First-principles data

## tetragonal hafnia
r2SCAN meta-GGA results
bulk modulus: 206 GPa
experimental value: HfO2 (PbCl2 type, Pnma): bulk modulus = 340 GPa

## NiGaSn [F-43m]
WC results
density of states within about 0.2 eV of the Fermi level: 0.369 states/eV per atom
mean Fermi velocity: 8.869 10⁵ m/s

## Y2Ni2Ga [Immm], (001) in-plane biaxial strain of -1.5%
DFT (PBEsol) results
remark: without LO-TO splitting
highest zone-center phonon: 238 cm-1

## half-Heusler LiAlSn
PET-MAD-S 1.6 (machine-learned potential) results
bulk modulus: 50 GPa

## Ag2CdGeTe2Se2 [C2], (100) in-plane biaxial strain of +0.75%
HSE06 hybrid DFT results
calculated band gap: 0.71 eV

## MgCd2Be2Te5 [I-4m2]
HSE06 hybrid DFT results
calculated smallest direct gap: 2.457 eV

## Zn5S4Se [Cm]
r2SCAN meta-GGA results
calculated band gap: 2.43 eV

## HfNi4Cu [F-43m]
DFT (PBEsol) results
formation energy: -0.38 eV/atom